First-principles data

Crystal & System & Method & Electron band mass [m_e] \\
\hline
antifluorite Li₂Se & at 2 GPa & vdW-DF-cx & 0.37 \\